crystal; symmetry; system; theory; remark; result
Ti4O; #47; neutral oxygen vacancy (site 1 of 3), 30-atom cell; PBEsol; doubtful: the average over energy may be far from the value at the Fermi level itself, and can even change the other way; N(E) within ~0.4 eV of E_F 0.775 states/eV per atom
CoPdNi2(11-20) surface; #160; 6.4 Å film; PBEsol; -; magnetic moment per atom 0.9 μ_B/atom
Co3GaC; #221; -; HSE06; -; N(E) within ~0.4 eV of E_F 0.326 states/eV per atom
Mg3GaAlN4; #9; neutral gallium-on-aluminum antisite defect, 36-atom cell, from the pure elements; SCAN+rVV10; doubtful: it includes the strain energy of another functional's geometry; defect formation enthalpy ΔH_f 2.2 eV
CaSc2O4; I41/amd; H substituting for O, 1 in 16; r²SCAN; -; "unit-cell edge length a 6.445 angstrom; c 9.102 angstrom; average distance from the dopant site to its 4 nearest neighbors 2.247 angstrom; ΔV/V (per-atom volumes) 0.402 %"
BaMoO3; #194; neutral barium vacancy (site 1 of 2), 40-atom cell; r²SCAN; -; N(E) within ~0.4 eV of E_F 0.376 states/eV per atom
Sn3Ge3Si2; #6; -; LDA; -; N(E) within ~0.4 eV of E_F 0.083 states/eV per atom
Pd3As2(010) surface; #72; 15.4 Å film; PBEsol; -; vacuum work function 4.6 eV